DFT results

Q: What does r2SCAN+rVV10 give for the reaction Si-O + NH3 → Si-NH2 + H-O of one molecule with one Si-O bond in amorphous carbon-doped silicon oxide (SiCOH) with a methyl/Si molar ratio of unity (represented by Si22C22O33H66) (single representative site, Si-O length 1.63 Å, attacked Si coordination 3 O + 1 C, leaving O coordination 2 Si, Si-O-Si angle 148 deg, intact molecule beside the bond) (remark: the glass is a bond-switching model)?
A: The distance between the attacked Si and the leaving O is 1.63 angstrom, the distance from the molecule-derived N to the attacked Si site is 3.13 angstrom, the r(N_mol···H_transferred) is 1.02 angstrom and the distance between the leaving O and the transferred H is 2.82 angstrom.

Q: What does r2SCAN give for the C_i–Ge_Si complex in Si-I (charge 0, Cs symmetry, atom: the defect's C, with 3 Si as neighbours)?
A: The single-atom spring constant k_max along the stiffest direction with all other atoms clamped is 33.5 eV/Å², the on-site IFC (intermediate axis, other atoms fixed) is 29.8 eV/Å² and the self-force constant along the softest principal axis with the rest of the lattice frozen is 1.63 eV/Å².

Q: What does HSE06-D3(BJ)//r2SCAN+rVV10 with a ωB97M-V cluster correction give for the etch step (*O)2SiF2 + HF(g) + HF(g) → (*O)SiF3 + *OH + HF(g) (HF breaking the Si-O back bond, with a second HF as the proton's relay; once the site has reacted with 1 HF) on amorphous SiO2 with 1.4 free OH per nm² (at the Si that starts bonded to F at 1.58, F at 1.58, O at 1.59 and O at 1.60 Å, whose 1.60 Å bond breaks, 1.45 nm² cell) (remark: not checked against measurements; a lower adsorbed state, with the proton already passed, may exist; one patch of a glass that a learned potential made; one site of one small amorphous model; the surface is metastable, as it has a lower form)?
A: The co-adsorption energy of the two reactant molecules (negative if bound) is -0.83 eV.

Q: What does PBE0-D3(BJ)//ωB97X-D3(BJ) give for the gas-phase ion-pair formation e⁻ + AgMe → Ag⁺ + CH3⁻ + e⁻ (remark: not checked against measurements)?
A: The Eth (thermochemical, 0 K) is 9.43 eV.

Q: What does r2SCAN+rVV10 give for a freestanding ZrO2 membrane with (111) faces and 5 cation layers, derived from the cubic Fm-3m polymorph (at -1.5% biaxial strain, bare, held to its symmetry) (remark: not checked against measurements; keeps its phase only while its symmetry is held)?
A: The surface formation energy (mean of both faces, relative to the equally strained crystal) is 1.14 J/m², the energy above the unstrained bulk P21/c phase is 461.6 meV per cation, the excess energy over the most stable geometry identified for the same slab is 24 meV per cation and the abs. face-to-face vacuum-level offset is 0.00 eV.

Task: estimate the PBEsol + Boltzmann transport with a constant mean free path result for ZrAl3-type Pd3Tl (space group I4/mmm) (r2SCAN structure) (remark: the same calculation in r2SCAN missed its lab check).
Answer: initial slope dρ_H/dB of the ordinary Hall resistivity for B ∥ a at 295 K (negative if electron-like) 23.7 ×10⁻¹⁰ m³/C, ordinary weak-field Hall coefficient at 295 K with the field along the c axis (negative for electron-like carriers) -4.89 ×10⁻¹⁰ m³/C and low-field ordinary Hall constant at 295 K, averaged over field directions (positive if hole-like) 14.2 ×10⁻¹⁰ m³/C

Task: estimate the rev-vdW-DF2 result for BH2Cl(ads) on Mo(111) (remark: some starts fell apart, so it may be short-lived).
Answer: closest B(ads)–Mo(surf) contact 2.24 angstrom, closest H(ads)–Mo(surf) contact 2.10 angstrom, closest Cl(ads)–Mo(surf) contact 2.54 angstrom, boron–hydrogen bond length in the adsorbate 1.26 angstrom and boron–chlorine bond length in the adsorbate 2.02 angstrom

Q: What does CCSD(T)//ωB97X-D3(BJ) give for the abstraction reaction Ta(CH3)3Cl2 + H → Ta(CH3)3Cl + HCl in the gas phase (remark: the same calculation in ωB97M-V missed its lab check on transition metals' reaction enthalpies; strong spin-orbit coupling is left out)?
A: The 298 K reaction enthalpy is -2.9 kJ mol⁻¹.

Task: estimate the r2SCAN on HSE06 geometries result for the N_O–Li_Zn complex in InGaZnO4 (space group P2/m, #10) (Ga and Zn ordered in rows, charge +3, spin 1/2, on the O site with 2 Ga and 2 Zn at a mean 1.99 Å, about C1 symmetry, nucleus: Ga with 5 O at 1.84 to 2.11 Å, 2.67 Å from the atom with the most spin) (remark: the isotropic part lacks core polarization; in a test radical the isotropic part was over 25% off the all-electron value).
Answer: isotropic hyperfine parameter a(⁶⁹Ga) 64.3 MHz and axial hyperfine coupling constant b of ⁶⁹Ga (with A∥ = a + 2b) 3.94 MHz

Q: What does PBE0-D3(BJ) on r2SCAN+rVV10 geometries give for the reaction Si-N + HCl → Si-Cl + H-N of one molecule with one Si-N bond in hydrogenated amorphous silicon carbonitride (a-SiCN:H, 39 at.% H, Si36N22C28H54 cell) (for one typical Si–N bond of length 1.77 Å, Si bound to 1 N and 3 C, departing N bound to 3 Si, Si–N–Si angles of 113° and 119° to this bond) (remark: barely checked against measurements; the glass is a bond-switching model; probably about 0.2 eV too low, to judge by coupled cluster on molecules; the highest of 2 saddles)?
A: The energy of the transition state with respect to the separated reactants (free molecule and glass) is 1.14 eV and the Ea (from the molecule's lowest state next to the bond) is 1.54 eV.

Q: What does HSE06 (relaxed in HSE06) give for self-trapped holes (a peroxide at charge +2) in amorphous In-Ga-Zn oxide (In:Ga:Zn = 1:1:2) (on atoms within a few Å of an O site at the top of the valence band, originally bonded to Zn at 1.93 Å, Zn at 1.97 Å, Zn at 1.98 Å, Zn at 2.04 Å) (remark: a learned potential made the glass; not checked against measurements, and a related check on crystals missed; one site in one model)?
A: The effective U of the defect is -0.77 eV.

Task: estimate the PBEsol result for rock-salt SnP (space group Fm-3m) (r2SCAN structure).
Answer: average Fermi velocity 14.2 ×10⁵ m/s

Q: What does rev-vdW-DF2//r2SCAN+rVV10 give for the reaction N-H* + Mo(NMe2)4 → N-Mo(NMe2)3* + HNMe2 (Mo(NMe2)4 = tetrakis(dimethylamido)molybdenum) on OH- and NH-terminated β-Si3N4(0001) (6.0 OH/nm², 6.0 NH/nm²) (slab cell with a surface area of 1.50 nm²) (remark: r2SCAN+rVV10 missed its lab check on barriers; a higher saddle may lie on the way; an unconfirmed saddle; its electronic state is in doubt; the slab has a lower form)?
A: The activation barrier from the adsorbed state is 1.27 eV and the transition-state energy referenced to the reactants at infinite separation is 0.47 eV.

Task: estimate the r2SCAN+rVV10 result for pseudomorphic V on bare TaC(100) (3 monolayers).
Answer: work function, φ 3.83 eV, shortest distance between the first layer and substrate C atoms 2.00 angstrom, Bader partial charge per atom in the first layer 0.40 e, abs(μ_spin) per atom (Hirshfeld, top layer) 1.21 μ_B and d-band center of the topmost atomic layer (EF = 0) 0.71 eV

Task: estimate the r2SCAN+rVV10//rev-vdW-DF2 result for the loss of one H atom from adsorbed CCH2CHC to the Ir(111) surface, leaving CCHCHC* and H* (remark: the same calculation in rev-vdW-DF2 missed its lab check).
Answer: reaction barrier measured from the adsorbed reactant 0.75 eV

Q: What does B2GP-PLYP-D3(BJ)//ωB97X-D3(BJ) give for the gas-phase dissociative electron attachment e⁻ + NiF(dmamp) → Ni(dmamp) + F⁻ (dmamp: 1-dimethylamino-2-methyl-2-propoxo) (remark: not checked against measurements; spin-contaminated; an electronic state is unsure)?
A: The Eth (thermochemical, 0 K) is 2.60 eV.